{"compound": "strontium aluminum gallium oxide Sr4AlGa3O10", "space_group": "#42", "method": "HSE06", "computed band gap Eg [eV]": 3.68}
{"compound": "In2PSb", "space_group": "#160", "system": "at 6 GPa", "method": "r²SCAN", "mean atomic volume [Å^3/atom]": 27.6}
{"compound": "hafnium scandium manganese germanide HfSc2Mn3Ge3", "space_group": "#38", "method": "r²SCAN", "magnetization M [μ_B/atom]": 1.11}
{"compound": "magnesium zinc selenide MgZn4Se5", "space_group": "#160", "method": "r²SCAN", "remark": "doubtful", "phonon thermal conductivity along the c-axis at 300 K [W/mK]": 9.929}
{"compound": "gamma-titanium aluminide", "system": "[001] axis strained uniaxially by -3%", "method": "EAM (force field)", "strain energy per atom [meV atom⁻¹]": 5.624, "uniaxial tensile stress (negative in compression) [GPa]": -3.371}
{"compound": "Sc2Ni2Ge", "space_group": "Immm", "system": "+3% biaxial strain in the (010) plane, other dimensions held", "method": "HSE06", "lowest zone-center optical phonon frequency (negative if imaginary) [1/cm]": 114.1}
{"compound": "lithium titanium chloride Li2TiCl6", "space_group": "#148", "system": "in the unit cell of Li2HfCl6", "method": "HSE06+D3", "remark": "without LO-TO splitting", "highest-frequency Γ mode without LO–TO splitting [1/cm]": 380}
{"compound": "calcium magnesium selenide CaMg5Se6", "space_group": "#12", "system": "at 2 GPa", "method": "r²SCAN", "computed minimum vertical band gap [eV]": 3.295}